a-HfO2 slab with 6.7 surface OH per nm², reaction O-H* + Hf(OiPr)4 → O-Hf(OiPr)3* + iPrOH (Hf(OiPr)4 = tetraisopropoxohafnium) at a full inhibitor layer of aniline (bound by aniline + OH* → C6H6N* + H2O; 4.2 per nm²), less one molecule per cell,, 1.19 nm² surface unit cell by rev-vdW-DF2//r2SCAN+rVV10 (remark: not checked against measurements; crowded by its periodic images; from a constrained structure, not a true saddle; one patch of a glass that a learned potential made; the true top may be higher) → activation energy from the adsorbed state 0.93 eV
bare Ru(0001), reaction Ru(EtCp)2 → C14H17Ru* + H* (by C-H scission; Ru(EtCp)2 = bis(ethylcyclopentadienyl)ruthenium) at a full inhibitor layer of hexanethiol (bound by HexSH → C6H13S* + ½ H2; 5.7 per nm²), less one molecule per cell,, 1.57 nm² cell, gas at 10 Pa by transition-state theory on rev-vdW-DF2//r2SCAN+rVV10 (remark: not checked against measurements; with estimated vibrations) → log10 of the surface reaction rate constant relative to the adsorbed state, k in s⁻¹, T = 250 °C -2.6
W(110)-(2×1)-O (0.5 ML, threefold hollow sites), reaction Ru(tmm)(CO)3 → Ru(tmm)(CO)2* + CO* (Ru(tmm)(CO)3 = tricarbonyl(trimethylenemethane)ruthenium), 1.13 nm² surface unit cell, gas-phase pressure of 10 Pa by transition-state theory on optB88-vdW//r2SCAN+rVV10 (remark: r2SCAN+rVV10 missed its lab check on sticking probabilities; a bond of the adsorbed molecule is much longer than in the gas; a lower path may exist; a lower, reacted state exists; the product can fall back, so it assumes a further step that takes 1 s; the saddle may be that of another motion) → lg(r_net / s⁻¹) per site, competing pathways excluded, T = 150 °C -4.3, lg(r_net / s⁻¹) per site, competing pathways excluded, T = 250 °C -6.5, lg(r_net / s⁻¹) per site, competing pathways excluded, T = 350 °C -7.9, lg(r_net / s⁻¹) per site, competing pathways excluded, T = 450 °C -8.9
α-cristobalite SiO2(101) slab terminated with OCH3 at 4.9 groups/nm², tricarbonyl(trimethylenemethane)ruthenium adsorbed, 1.63 nm² surface unit cell by transition-state theory on r2SCAN+rVV10 (remark: not checked against measurements) → Arrhenius E_des for intact molecular desorption at 250 °C 0.41 eV, log10(ν_des / s⁻¹) for desorption of the intact molecule at 250 °C 16.9, log10 of the rate constant for non-dissociative desorption in s⁻¹ at 150 °C 11.9, log10 of the rate constant for non-dissociative desorption in s⁻¹ at 250 °C 12.9
bare TiN(100) surface, inhibitor layer of acetone (bound by acetone → C3H5O* + ½ H2), 1.78 nm² surface unit cell by optB88-vdW//r2SCAN+rVV10 (remark: r2SCAN+rVV10 missed its lab check on layers' densities and losses) → number of molecules per unit area at saturation (until sites run out or further molecules gain over 0.5 eV less than the first) 3.4 molecules per nm²
clean Cu(111) surface, reaction C4H7O2* → C4H7O* + O* at a full inhibitor layer of butanoic acid (bound by nPrCOOH → C4H7O2* + ½ H2; 6.1 per nm²), 1.48 nm² surface unit cell by rev-vdW-DF2//r2SCAN+rVV10 (remark: r2SCAN+rVV10 missed its lab check on layers' densities and losses) → activation barrier 2.19 eV
Mo(110)-(2×1)-O (0.5 ML, threefold hollow sites), reaction MoCl5 → MoCl4* + Cl*, 1.12 nm² surface unit cell, gas-phase pressure of 10 Pa by transition-state theory on rev-vdW-DF2//r2SCAN+rVV10 (remark: this method missed its lab check on sticking probabilities; a higher saddle may lie on the way; an upper limit; no saddle was found) → log10 of the reaction probability per surface collision at 250 °C 0.0
a-Al2O3 (7.2 OH nm⁻²) bearing Ru(chd)(CO)2* from Ru(chd)(CO)3 → Ru(chd)(CO)2* + CO, reaction Ru(chd)(CO)2* + H2 → Ru(chd)(CO)2(H2) (which leaves the surface), 1.11 nm² surface unit cell by HSE06-D3(BJ)//r2SCAN+rVV10 (remark: not checked against measurements; one patch of a glass that a learned potential made; the slab has a lower form) → final-state energy with products adsorbed, relative to reactants at infinite separation -0.07 eV, overall energy change of reaction from isolated reactants to isolated products 0.83 eV, desorption energy of the gaseous by-product 0.90 eV